Calculated properties

SnTe (P63/mmc), started as wurtzite by RPA@r2SCAN -> energy relative to the NiAs type structure 144.6 meV/atom